Calculated properties

Pca2₁ ZrO2 with In on 6.25% and Nb on 6.25% of the cation sites, zero stress, one Zr28In2Nb2O64 special quasirandom structure (SQS) / r²SCAN+rVV10 / mean Bader charge on In atoms: 2.03 e / mean Bader charge on Zr atoms: 2.69 e / mean Bader charge on Nb atoms: 2.88 e / mean Bader charge on O atoms: -1.33 e
monoclinic (P21/c) ZrO2 with In on 12.5% of the cation sites and compensating vacancies on 3.12% of the O sites, stress-free, one quasi-random Zr28In4O62 cell / r²SCAN+rVV10 / mean Bader charge on In atoms: 2.01 e / mean Bader charge on Zr atoms: 2.68 e / mean Bader charge on O atoms: -1.34 e
polar orthorhombic (Pca21) ZrO2 with In on 12.5% of the cation sites and Nb on 12.5% of the cation sites, stress-free, one quasi-random Zr24In4Nb4O64 cell / r²SCAN+rVV10 / mean Bader charge on In atoms: 2.03 e / mean Bader charge on Zr atoms: 2.69 e / mean Bader charge on Nb atoms: 2.88 e / mean Bader charge on O atoms: -1.31 e
Hf0.5Zr0.5O2 with the monoclinic P21/c structure, In acceptors on 18.8% of the cation sublattice, O-site vacancies (4.69%) providing charge compensation, zero stress, one Hf13Zr13In6O61 special quasirandom structure (SQS) / r²SCAN+rVV10 / mean Bader charge on In atoms: 2.00 e / mean Bader charge on Hf atoms: 2.71 e / mean Bader charge on Zr atoms: 2.68 e / mean Bader charge on O atoms: -1.35 e
amorphous In-Sn-Zn oxide (In:Sn:Zn = 4:1:1) / r2SCAN (remark: a learned potential made the glass; not checked against measurements) / mean Bader charge on In: 1.94 e / mean Bader charge on Sn: 2.53 e / mean Bader charge on Zn: 1.31 e / mean Bader charge on O: -1.29 e
Hf0.5Zr0.5O2 with the monoclinic P21/c structure and dual cation substitution by In (6.25%) and Ta (6.25%), zero stress, one Hf14Zr14In2Ta2O64 special quasirandom structure (SQS) / r²SCAN+rVV10 / mean Bader charge on In atoms: 2.04 e / mean Bader charge on Hf atoms: 2.72 e / mean Bader charge on Zr atoms: 2.69 e / mean Bader charge on Ta atoms: 3.04 e / mean Bader charge on O atoms: -1.34 e
amorphous In-Sn-Zn oxide (In:Sn:Zn = 1:1:1) / r2SCAN (remark: a learned potential made the glass; not checked against measurements) / mean Bader charge on In: 1.95 e / mean Bader charge on Sn: 2.54 e / mean Bader charge on Zn: 1.32 e / mean Bader charge on O: -1.29 e